DFT results

BaSi₄O₉ [P321], native Ba interstitial; r2SCAN with HSE06 band edges (remark: further charges may be stable); PL FWHM (300 K, hole capture, initial charge +1) 0.45 eV
Pd₃CuO₈ [C2/m]; r2SCAN+rVV10; E_exf 25.9 meV Å⁻²; E_exfoliation 68 meV atom⁻¹; E_exf (lower-energy stacking) 26.8 meV Å⁻²; single-layer ionization energy (IE) 7.81 eV